* an antiparallel bilayer of CdI2 midway between AbC AcB and AbC BaC stacking, sites lettered from the bottom, anions in capitals: r2SCAN+rVV10 (remark: not checked against measurements) total energy relative to the AbC AcB stacking 15.95 meV per unit cell, interlayer distance between facing atomic planes 3.629 angstrom
* ZrS2 under SnSSe (S-Sn-Se from the bottom), AbC BaC-stacked bilayer, stacking listed bottom to top, anions in uppercase, layers strained to a common in-plane lattice constant: DFT (LDA) (remark: not checked against measurements) total energy relative to the AbC AcB stacking 17.06 meV per unit cell, interlayer distance between facing atomic planes 2.863 angstrom, electrostatic potential offset between vacuum plateaus (top minus bottom) 242.8 mV, interlayer shear mode of rigid layers 14.7 cm^-1, interlayer breathing mode of rigid layers 34.8 cm^-1
* antiparallel bilayer of CdI2-type ZnCl2 on HfS2 midway between AbC AcB and AbC BaC stacking, stacking listed bottom to top, anions in uppercase, layers strained to a common in-plane lattice constant: rev-vdW-DF2 (remark: not checked against measurements) total energy relative to the AbC AcB stacking 14.77 meV per unit cell, interlayer distance between facing atomic planes 3.141 angstrom, electrostatic potential offset between vacuum plateaus (top minus bottom) 77.0 mV
* a bilayer of ZrSSe (S-Zr-Se from the bottom) in AbC BaC stacking, sites lettered from the bottom, anions in capitals: r2SCAN+rVV10 (remark: not checked against measurements) total energy relative to the AbC AcB stacking -2.36 meV per unit cell, electrostatic potential offset between vacuum plateaus (top minus bottom) -166.4 mV, interlayer electron transfer (bottom to top) 0.91 ×10¹² cm⁻²
* antiparallel bilayer of CdI2-type PbBr2 midway between AbC AcB and AbC BaC stacking, stacking listed bottom to top, anions in uppercase: r2SCAN+rVV10 (remark: not checked against measurements) total energy relative to the AbC AcB stacking 20.46 meV per unit cell, interlayer distance between facing atomic planes 3.160 angstrom
* antiparallel MgBr2/HfSe2 heterobilayer with AbC BaC stacking (MgBr2 on top), stacking listed bottom to top, anions in uppercase, layers strained to a common in-plane lattice constant: HSE06-D3(BJ) on r2SCAN+rVV10 geometries (remark: not checked against measurements; sensitive to the layer spacing, which this method didn't relax) total energy relative to the AbC AcB stacking 9.54 meV per unit cell